| compound | space group | case | functional | remark | solution energy without ZPE correction [eV] | heat of solution with the ZPE correction calculated in r2SCAN [eV] |
|---|---|---|---|---|---|---|
| Al | Fm-3m, cubic | Br interstitial, lowest-energy site, Br coordinated by 4 Al, Br from HBr with H$_2$ released | RPBE on rescaled r²SCAN geometries | not checked against measurements; the small cell strains the interstitial, raising its energy | 4.97 | 4.98 |